DFT (PBEsol) gives the (11-20) facet of SnSi8C (R3m) (5.6 Å thick film) an E_vac − EF of 4.57 eV. optB86b-vdW predicts that the (110) facet of HfZrBi (I4mm) (10.6 Å thick film) has an E_vac − EF of 3.94 eV. r2SCAN meta-GGA gives the (110) facet of Mg4ScZn5 (P4/mmm) (6.9 Å thick film) (remark: doubtful: the cells may differ in a second way, such as a distortion that only some of them made, so their differences needn't come from the stated change) an E_vac − EF of 3.98 eV. DFT (PBEsol) predicts that the (101) facet of Sc3RuPd2 (P4/mmm) (9.2 Å thick film) has an E_vac − EF of 3.67 eV. r2SCAN meta-GGA gives the (100) facet of Ta4CoSi (I422) (9.2 Å thick film) an E_vac − EF of 3.55 eV. HSE06 hybrid DFT gives the (100) facet of AgCu2Al2 (P4/mbm) (3.6 Å thick film) an E_vac − EF of 3.93 eV. DFT (PBEsol) gives the (101) facet of MnFe4Ni5 (P4/m) (8.9 Å thick film) an E_vac − EF of 4.29 eV. HISS predicts that the (110) facet of Zr4FeGa (P4/mcc) (4.6 Å thick film) has an E_vac − EF of 3.42 eV. DFT (PBEsol) predicts that the (101) facet of Nb4MoGe3 (I4/mcm) (6.8 Å thick film) has an E_vac − EF of 4.10 eV. r2SCAN+D4 gives the (100) surface of Ba2Sr2P2O (I4/mmm) (7.2 Å film) an E_vac − EF of 2.52 eV. r2SCAN meta-GGA predicts that the (100) surface of Nb2Ni (I4/mcm) (9.2 Å film) has an E_vac − EF of 3.59 eV. r2SCAN+rVV10 gives the (11-20) facet of WRuNiSi3 (R3m) (7.8 Å thick film) an E_vac − EF of 4.86 eV. HSE06 hybrid DFT gives the (110) facet of MgScCu2 (Fm-3m) (6.7 Å thick film) an E_vac − EF of 3.56 eV. HISS gives the (10-10) facet of VRu3 (P6_3/mmc) (14.0 Å thick film) an E_vac − EF of 4.58 eV. DFT (PBEsol) gives a free-standing 2D crystal of NbMoSe4 an E_vac − EF of 5.52 eV. r2SCAN meta-GGA predicts that a (010) thin film of Ca3PdCu (~8 Å thick, indexed on the ordered crystal's axes, outermost Ca replaced by Ba) has an E_vac − EF of 2.39 eV. DFT (PBEsol) predicts that the (110) surface of CoNiCu (P4mm) (3.5 Å film) has an E_vac − EF of 4.90 eV. PBEsol+D3(BJ) predicts that the (010) facet of TeSe (P2_12_12_1) (13.1 Å thick film) has an E_vac − EF of 4.74 eV. HISS gives the (11-20) facet of Sc3S2 (R-3m) (3.6 Å thick film) an E_vac − EF of 3.05 eV. r2SCAN meta-GGA predicts that the (11-20) facet of Au3Ag2In (P-6m2) (7.4 Å thick film) has an E_vac − EF of 4.49 eV. HSE12s predicts that the (001) facet of TaPt3Ni (C2/c) (4.4 Å thick film) has an E_vac − EF of 5.10 eV. HSE06 hybrid DFT gives a (100) thin film of SrPdAl3 (≈13-Å-thick layer) an E_vac − EF of 3.85 eV. HSE06 hybrid DFT predicts that the (010) facet of Fe5Ni (C2/m) (7.3 Å thick film) (remark: not the ground state) has an E_vac − EF of 3.68 eV. HSE06 hybrid DFT gives the (100) facet of Y6In5Ga (Cmmm) (7.8 Å thick film) an E_vac − EF of 3.76 eV.